Calculated properties

We ran r2SCAN meta-GGA on tetragonal Ta1 V2 W2 (I4/mmm, No. 139) and found that its total magnetic moment per atom is 0.00 Bohr magnetons per atom. When TaVF7 (Cmcm) is calculated with r2SCAN+U, the atomic volume is 13.8 A^3/atom. We ran r2SCAN+rVV10 on tetragonal Ge1 Hg1 K2 Se4 (I-42m, No. 121) and found that its mass density is 5.12 g/cm³, its energy above the lowest-energy combination of other phases is -15 meV atom⁻¹ and its cohesive energy (E_coh) is 3.02 eV atom⁻¹. When orthorhombic Ba1 Cu2 O4 (Fmmm, No. 69) is calculated with r2SCAN meta-GGA, the mass density is 4.98 g/cm³, the energy above the lowest-energy combination of other phases is 5 meV atom⁻¹ and the cohesive energy (E_coh) is 4.47 eV atom⁻¹. We ran a study of an altermagnet's splitting in HSE06 (with r2SCAN+rVV10's k-mesh correction) on monoclinic Br1 Cl2 Cr1 Cs1 (Cc, No. 9) (remark: from a coarse k-mesh) and found that its HSE06-calculated average altermagnetic (AM) splitting of opposite-spin bands is 0.082 eV. When trigonal Br1 I1 Si1 Y2 (P3m1, No. 156) is calculated with r2SCAN+rVV10, the formation energy is -1.47 eV atom⁻¹. When orthorhombic Ba2 Cd1 Sb2 (Ibam, No. 72) is calculated with r2SCAN+rVV10, the formation energy is -1.07 eV atom⁻¹. We ran r2SCAN+rVV10 on KSn2I5 (Ima2) and found that its mass density is 4.99 g/cm³ and its cohesive energy (E_coh) is 2.71 eV atom⁻¹. We ran HSEsol on tetragonal F4 Hg1 Rb2 (I4/mmm, No. 139) and found that its formation energy is -2.26 eV atom⁻¹. When monoclinic Ag1 Ga2 I1 Te3 (Cm, No. 8) is calculated with HSE06 hybrid DFT, the computed minimum direct energy gap is 1.32 eV. We ran G0W0 with the Bethe-Salpeter equation (from r2SCAN) on K2ZrSiO5 (Pnma) and found that its computed Eg^opt (G0W0+BSE) is 5.15 eV, its G0W0-BSE energy of the first direct exciton is 5.15 eV and its computed exciton binding energy included in the optical gap is 1.33 eV. We ran r2SCAN+U on monoclinic Co2 Cs5 O8 (C2/m, No. 12) and found that its computed electronic band gap is 0.80 eV. When Cs2MoO4 (Fd-3m) is calculated with r2SCAN meta-GGA, the total magnetic moment per atom is 0.00 Bohr magnetons per atom. When monoclinic B1 F6 Fe1 Na1 (P2/c, No. 13) is calculated with r2SCAN meta-GGA (remark: the magnetic order is undecided), the maximum local magnetic moment is 3.37 μB, the magnetization is 0.34 T and the lowest energy among non-FM spin configurations, referenced to FM is 0.0 meV per magnetic atom. We ran r2SCAN meta-GGA on triclinic K1 P1 Pt4 (P-1, No. 2) and found that its total magnetic moment per atom is 0.00 Bohr magnetons per atom. We ran r2SCAN+D4 on trigonal Al1 Cl2 Sc1 Te2 (P3m1, No. 156) and found that its formation energy is -1.45 eV atom⁻¹. We ran PBEsol+DMFT at 600 K on MnSe2 (Pnnm) (double counting: following, kelvin: 600) and found that its relative spectral weight of the magnetic ions at the poorer edge of that gap is 10 %. We ran r2SCAN+U on Ca2FeO4 (P21/c) and found that its mass density is 3.93 g/cm³ and its energy above the lowest-energy combination of other phases is 15 meV atom⁻¹. When monoclinic Ba2 I5 Tl1 (Cc, No. 9) is calculated with DFT (PBE), the computed minimum direct energy gap is 3.75 eV. We ran HSE06 hybrid DFT on tetragonal Cr1 Ge1 O4 (I41md, No. 109) and found that its atomic volume is 9.3 A^3/atom. When tetragonal Na1 Sn2 Tl1 (I4/mmm, No. 139) is calculated with r2SCAN meta-GGA, the mass density is 7.17 g/cm³, the energy above the lowest-energy combination of other phases is 71 meV atom⁻¹, the cohesive energy (E_coh) is 2.49 eV atom⁻¹ and the DOS at EF is 0.40 per eV per atom. When orthorhombic La1 Pt1 Rh1 Si1 (Cmcm, No. 63) is calculated with r2SCAN meta-GGA, the mass density is 9.95 g/cm³, the energy above the lowest-energy combination of other phases is -102 meV atom⁻¹, the cohesive energy (E_coh) is 6.21 eV atom⁻¹ and the DOS at EF is 0.34 per eV per atom. We ran r2SCAN+U on CrV5O6 (P-1) and found that its total magnetic moment per atom is 0.00 Bohr magnetons per atom. We ran r2SCAN+U+rVV10 on hexagonal Al1 Ba1 Fe1 O4 (P63, No. 173) and found that its mass density is 4.35 g/cm³.